DFT results

At the PBE level, otavite (CdCO₃) in #167 (biaxial ε∥ = -0.75%, (10-10) plane) shows an effective mass of electrons of 0.57 m_e.